Simulation summary

formula	symmetry	system	functional	remark	maximum zone-center phonon frequency (no LO-TO splitting) [cm^-1]
tetragonal Pd4PtAg4	I4/mmm	-1% uniaxial strain along [001]	PET-OMat-S (machine-learned potential)	without LO-TO splitting	168
SrCaAu2Ga2	P-3m1	-	DFT (r2SCAN)	without LO-TO splitting	205
trigonal Cd3Zn3S2Se4	P3m1	+1.6% uniaxial strain along [1-100]	hybrid DFT (HSE06)	without LO-TO splitting	318
rhombohedral BaSr2I6	R-3m	-	rVV10	without LO-TO splitting	143
rhombohedral Sc2Ru3Ir	R-3m	on the lattice of Sc2Fe3Ir	SevenNet-l3i5 (machine-learned potential)	without LO-TO splitting	363
tetragonal LaCu2BiO2Se2	P4mm	+0.5% biaxial strain in the (100) plane	hybrid DFT (HSE06)	without LO-TO splitting	440
tetragonal CuAgCdSnS4	I-4	-	DFT (r2SCAN)	without LO-TO splitting	335
trigonal KCdSbCl6	P312	-3% biaxial strain in the (0001) plane, other dimensions held	hybrid DFT (HSE06)	without LO-TO splitting	260